{"formula": "tetragonal Zr2VN3", "sg": "I4/mmm", "case": "in the unit cell of HfZr2N3", "xc": "DFT-PBE", "density of states within about 0.2 eV of the Fermi level [states/eV per atom]": 0.505, "spin polarisation near the Fermi level [%]": 38.68, "largest spin moment on one atom [μB]": 1.726, "Drude plasma energy (mean over directions) [eV]": 5.184, "Drude plasma energy (in the basal plane) [eV]": 5.937, "Drude plasma energy (along c) [eV]": 3.185}
{"formula": "rhombohedral RhMo", "sg": "R-3m", "case": "+2% equibiaxial strain in (0001), other strain components zero", "xc": "DFT (r2SCAN)", "density of states within about 0.2 eV of the Fermi level [states/eV per atom]": 0.892, "mean Fermi velocity [10⁵ m/s]": 6.035}
{"formula": "Hg2PF", "sg": "R3m", "xc": "DFT-PBEsol", "density of states within about 0.2 eV of the Fermi level [states/eV per atom]": 0.215, "mean Fermi velocity [10⁵ m/s]": 5.432}
{"formula": "hexagonal ReAsF", "sg": "P-6m2", "xc": "DFT (LDA)", "density of states within about 0.2 eV of the Fermi level [states/eV per atom]": 0.700}